Simulation summary

Calculations on the reaction Ga-O + NH3 → Ga-NH2 + H-O of one molecule with one Ga-O bond in amorphous InGaZnO4 (at one 1.85 Å bond picked for a low product, with the attacked Ga bonded to 5 O, and the leaving O to 1 Ga and 2 In at angles of 97° and 150° to the bond) with rev-vdW-DF2 on r²SCAN+rVV10 geometries (remark: not checked against measurements; a learned potential made the glass; other bonds change too; the search is unsure in glasses with a metal; includes a lasting rearrangement of the glass) yield a ΔE(free molecule + empty glass → pre-reaction complex) of 0.03 eV.
With DFT-r2SCAN, we obtain for a hafnium-for-aluminum substitution paired with a hydrogen interstitial (Hf(Al)–Hᵢ) in alpha-aluminum oxide (R-3c) (energetically preferred configuration in each charge state) (remark: not checked against measurements) a lowest eigenvalue of the elastic dipole tensor in charge state 0 (positive for lattice expansion) of 12.3 eV, an intermediate eigenvalue of the elastic dipole tensor in charge state 0 (positive for lattice expansion) of 24.5 eV and a largest principal value of the elastic dipole tensor in charge state 0 (positive for lattice expansion) of 24.5 eV.
Calculations on the bcc-Mo Σ17(530)[001] STGB (solute: Ag) (number of solute atoms per unit GB area = 1.15 nm⁻²) with DFT-r2SCAN (remark: this method missed its lab check) yield an E_seg at the most stable site (reference: most stable site in bulk Mo, negative = bound) of -0.89 eV.
Calculations on interstitial B at the coincidence interface of Si-terminated CoSi2(111) with bcc Ta(110) (one solute atom per 1.22 nm², matched at 5:8 surface cells, rotated by 24.7°, Ta strained by 0.5% and -1.5%) with DFT-r2SCAN (remark: not checked against measurements; an idealized interface, with no sites tried inside the Ta; it's nearly two separate defects in one place; on the faces it's nearly two separate defects; the conductor would break within itself first) yield a free-surface segregation energy from its most stable form, which pushes one Co off its site into an interstice, in bulk CoSi2 (negative if bound) (solute on the Ta fracture surface) of -1.10 eV.
Calculations on a free-standing 0.64 nm thick (111) film of Nb3Al (Pm-3n) (9 atomic layers, both faces Al-terminated, 300 K, current along [10-1]) with DFT-r2SCAN (remark: not checked against measurements) yield a ballistic electrical conductance per unit transverse length of 3.41 G₀/nm, a ballistic Landauer conductance per cross-sectional area G/A of 0.414 ×10¹⁵ S/m², a Sharvin conductance per unit area relative to the bulk value of 0.414 and a σ/σ_bulk in the constant relaxation time approximation with τ = τ_bulk of 0.340.
With DD-PBE0 on HSE06 geometries, we obtain for a cadmium-for-aluminum substitution (Cd(Al)) in wurtzite aluminum nitride (charge state 0, total spin 1/2, approximate point group C3v) a total net spin on aluminum atoms of 0.00 electrons, a total net spin on cadmium atoms of 0.05 electrons and a total net spin on nitrogen atoms of 0.95 electrons.
With DLPNO-CCSD(T)/CBS//B3LYP-D4 plus ωB97M-V/SMD solvation, we obtain for the reaction of SiF(OH)₂(CH₃) with H₃PO₄ in aqueous solution to form CH₄ and SiF(OH)₂(OP(O)(OH)₂) (1 molar in pure water, molecules treated as undissociated, explicit solvent omitted) (remark: checked against only a few measurements) a ΔrG(25 °C) of -84.2 kJ mol⁻¹.
With PBEsol ΔSCF on r²SCAN+rVV10 geometries, we obtain for a C atom (bonded to N and 3 C) of intact adsorbed Ta(NtBu)(NEt2)3 on clean β-Si₃N₄(0001) slab (coverage 0.67 × 10¹⁴ cm⁻²) (remark: not checked against measurements; the surface is metastable, as it has a lower form) a core-level C 1s binding-energy shift (relative to C bonded to N and 3 C in gaseous Ta(NtBu)(NEt2)3) of 0.99 eV.
With harmonic transition-state theory on rev-vdW-DF2, we obtain for the reaction Ni(CH2CHCH2)(Cp)* → Ni(CH2CHCH2)* + (Cp)* on Ni-terminated δ-Ni2Si(100) (axes b < a < c) precovered with 4.8 I per nm² (slab cell with a surface area of 1.05 nm²) (remark: this method missed its lab check on clean surfaces' barriers; the layer rearranges into a higher form than its reference, and a lower one may exist; may be too fast, as any rise to the separated fragments isn't counted) a log10 kf(200 °C) in s⁻¹ of 2.5, a log10 kf(300 °C) in s⁻¹ of 4.0, a log10 kf(400 °C) in s⁻¹ of 5.1 and a decadic logarithm of the reactive sticking coefficient at 300 °C in the absence of blocking by the layer of -6.8.
With DFT-r2SCAN, we obtain for an O atom (bonded to 2 In and 1 Ga at 1.91 to 2.14 Å) in amorphous InGaO_x (In/Ga = 2/1) (quenched structure 7, no defects) (remark: such values missed their lab check; a learned potential made the glass) an electric quadrupole coupling constant C_Q of the O-17 nucleus of 4.85 MHz and a ηQ of 0.45.
With BEEF-vdW on rev-vdW-DF2 geometries, we obtain for an ordered monolayer of the thiol C4H10S (R-SH → RS* + ½ H2, R = butyl) on bare RuAl(110) surface (2-molecule cell, 3.19 molecules/nm²) (remark: not checked against measurements; r2SCAN+rVV10's magnetism here may be an artefact) a monolayer formation energy per molecule from the uncoated substrate and the vapor (negative values favorable) of -1.93 eV and a work function Φ of the uncoated substrate of 4.91 eV.
Calculations on Al on Hf's site next to Si on Hf's site in HfO2 (Pca21) (charge 0, spin 1/2, about C1 symmetry, nucleus: O with 1 Al at 1.95 Å and 2 Hf at 2.25 to 2.41 Å, with the most spin) with PBEsol on HSE06 geometries (remark: a lower, rearranged state exists; the electron may be partly the host's own) yield a ¹⁷O hyperfine coupling (Axx + Ayy + Azz)/3 of -27.3 MHz, an axial component of the ¹⁷O hyperfine tensor, (A∥ − A_iso)/2 of -90.0 MHz, a quadrupolar coupling constant χ of oxygen-17 of -8.18 MHz and a spin density integrated over the atom's Voronoi cell of 0.588 electrons.
With DD-r²SCAN, we obtain for a phosphorus-for-carbon substitution paired with a hydrogen interstitial (P(C)–Hᵢ) in 4H-silicon carbide (C_h site, net magnetic moment 0 μB at q = +2 and 1 μB at q = +1, not the lowest-energy form but a metastable one at q = +2) (remark: one charge is never the lowest (negative U); the pair isn't bound at some charges; one vibration describes it poorly; such values missed their lab check) a SHR in charge state +2, from the geometry of charge state +1 of 11, an energy of the effective phonon mode at charge +2, 1D configuration coordinate for the +2/+1 transition of 163 meV and an energy of the effective phonon mode at charge +1, 1D configuration coordinate for the +2/+1 transition of 75 meV.
Calculations on an ordered substitutional alloy with C occupying 1/8 of the In sites in indium phosphide (F-43m) (charge-neutral In₇CP₈ cell with R3m symmetry, under [111] uniaxial tensile stress, remaining stresses zero) with DFT-r2SCAN (remark: the cell distorts with no load, and only one orientation of that was followed) yield a tensile Cauchy stress σ at a strain of 15% of 9.88 GPa, a tensile Cauchy stress σ at a strain of 16.7% of 10.0 GPa, a tensile Cauchy stress σ at a strain of 17.5% of 9.98 GPa and a tensile Cauchy stress σ at a strain of 18.1% of 9.95 GPa.
With DFT-PBEsol, we obtain for the band of the C-C stretch of CH bonded to two C and Hf (mixed with the bend of CH bonded to two C and Hf; the higher in wavenumber of 2 such; 4 modes per cell) at the reacting site before the step O-Hf(C5H5)2Cl* + H2O → O-Hf(C5H5)2(OH)* + HCl (earlier: HfCp2Cl2 binds at O-H and loses Cl as HCl) on (101) surface of α-cristobalite SiO₂ with 4.9 Q³ silanols/nm² (1.6 nm² per periodic cell) (remark: not checked against measurements) an infrared band strength per cell for out-of-plane polarisation of 1.4 km/mol.
Calculations on an N dangling bond (backed by three Ga) near the interface of Al2O3 on Al0.25Ga0.75N(0001) (1.0 Å into the Al0.25Ga0.75N from interface 2, the N face, (000-1), of Al0.25Ga0.75N against Al2O3, total charge 0, reaction: N-H → bare N + H on a nearby anion) with RPBE + transition-state theory with a kT/h prefactor (remark: one path at one site in one model; not checked against measurements) yield a log10(kf/s⁻¹) with zero-point energy correction at 125 °C of -7.4 and a log10(kf/s⁻¹) with zero-point energy correction at 400 °C of 1.1.